Calculated properties

According to DFT-PBEsol, Zn$_{Se}^{0}$ in ZnSe (32-atom cell, Zn-rich growth conditions) has an E$_{f}$ of 3.29 eV.
According to DFT (LDA), V$_{Ta}^{0}$ (site 2 of 2) in monoclinic YScTa$_{2}$O$_{8}$ (P2, no. 3) (24-atom cell, chemical potentials of the pure elements) has an E$_{f}$ of 18.46 eV.
At the PW91 level, V$_{Li}^{0}$ (next to 8 Li) in cubic Li$_{3}$As (Fm-3m, no. 225) (64-atom cell, Li-rich growth conditions) (remark: doubtful: it includes the strain energy of another functional's geometry) shows an E$_{f}$ of 0.76 eV.
At the PET-MAD-S 1.6 (machine-learned potential) level, a neutral Zn vacancy in chalcopyrite ZnGeP2 (I-42d) (32-atom cell, from the pure elements) shows an E$_{f}$ of 2.91 eV.